{"formula": "gas-phase dissociation PdCl2(tmeda)⁺ → PdCl2⁺ + tmeda", "case": "tmeda: tetramethylethylenediamine", "xc": "ωB97M-V//ωB97X-D3(BJ)", "remark": "not checked against measurements", "energy of dissociation at 0 K [eV]": 5.65}